DFT results

crystal	space group	case	functional	remark	result
tetragonal InGaSb₂(001) [zincblende (100)]/orthorhombic MgB₄(101) interface	-	-	r2SCAN+rVV10 with HSE06 band edges	this method missed its lab check	valence offset (film less substrate) 0.02 eV; conduction offset (film less substrate) -0.55 eV
Pt₂NiFe₅	#55	-	r2SCAN + SOC	-	magnetic anisotropy constant 0.31 MJ/m³; magnetic anisotropy energy 0.034 meV per magnetic atom; magnetic anisotropy field 0.42 T; magnetic hardness parameter 0.34; bound on the energy product 483 kJ/m³
Na4GeO4	P-1	Sb on Ge's site, in the growth that favours it most	r2SCAN with HSE06 band edges	-	formation energy with Fermi level at valence band top (charge +1) -2.11 eV; formation energy with Fermi level at valence band top (charge 0) 1.13 eV; formation energy with Fermi level at valence band top (charge -1) 4.54 eV
Bi₂Ba₃O₈	#166	positive charge carriers (holes)	HSE06 + SOC	-	Seebeck coefficient at 600 K (doping 1e+18 per cm³) 700 μV/K; Seebeck coefficient at 600 K (doping 1e+19 per cm³) 502 μV/K; Seebeck coefficient at 600 K (doping 1e+20 per cm³) 311 μV/K; Seebeck coefficient at 600 K (doping 1e+21 per cm³) 154 μV/K
LiTaO3	Pnma	W on Ta's site	r2SCAN with HSE06 band edges	-	zero phonon line (hole capture at charge 0) 3.38 eV; relaxation energy (hole capture at charge 0) 0.93 eV; mean phonon energy (hole capture at charge 0) 85 meV; emission peak if radiative (hole capture at charge 0) 2.45 eV; emission width at 300 K (hole capture at charge 0) 0.69 eV
TiNiSi-type NiMnGe	-	-	r2SCAN + SOC	-	magnetic anisotropy constant 0.0031 MJ/m³; magnetic anisotropy energy 0.0008 meV per magnetic atom
ordered CdTe₀.₇₅S₀.₂₅	#25	-	r2SCAN+rVV10	-	rms displacement at 298 K (S, a) 0.123 Å; rms displacement at 298 K (S, b) 0.128 Å; rms displacement at 298 K (S, c) 0.138 Å
Pt₄Sc₃Si₄	#71	-	r²SCAN	-	field gradient Vzz (Pt) -15.1 ×10²¹ V/m²; field gradient's asymmetry (Pt) 0.02
ScSbTe₃	#62	-	r2SCAN + SOC	The undoped crystal's own electrons and holes change the coefficient by 10 μV/K or more up to 10¹⁸ per cm³ at 600 K and up to 10¹⁹ at 900 K, and the second set's often at heavier doping and lower temperature too. Those values hang on the gap, and on giving electrons and holes the same relaxation time. r2SCAN usually makes a gap too narrow. HSE06 gives these bands a gap of 0.95 eV	undoped conductivity over relaxation time (a, 300 K) 1.5e-06 ×10¹⁸ per Ω m s; undoped conductivity over relaxation time (b, 300 K) 5e-06 ×10¹⁸ per Ω m s
C₁₄H₁₂B₂O₄	#14	-	r2SCAN+rVV10 shifted to the HSE06 gap	-	Abbe number 8.6
monoclinic Co₂NiSe₄	-	neutral Va(Co), at the Co-rich extreme	r²SCAN	ends as Ni on Co's site, 4.4 Å from a vacancy of Ni	change of net moment 1.6 μB
ordered Ba₁.₅Sr₀.₅ZnWO₆	#160	300 K	r²SCAN	-	four phonon percent of heat carrying phonons scattering 27; tunnelling percent of conductivity 32
Ga₂Ir₂Ca₃	#57	iridium-193 Mössbauer spectra	r²SCAN	-	quadrupole splitting (Ir) -4.71 mm/s; field gradient Vzz (Ir) -27.5 ×10²¹ V/m²; field gradient's asymmetry (Ir) 0.83
BeHgTe₂	#8	-	r2SCAN+rVV10	-	rms displacement along one axis at 0 K (Hg) 0.044 Å; rms displacement along one axis at 0 K (Be) 0.073 Å; rms displacement along one axis at 0 K (Te) 0.040 Å
lanthanum hafnate pyrochlore	-	F(O), 48f (0.42, 0.12, 0.12), growth conditions giving the lowest defect formation energy	r2SCAN with HSE06 band edges	-	formation energy with Fermi level in mid gap -1.08 eV
film of orthorhombic MoGe₂(101) on tetragonal NbAs(001)	-	-	r2SCAN+rVV10	the work of separation and contact potential missed their lab checks	work of separation 2.50 J/m²; contact potential 0.23 eV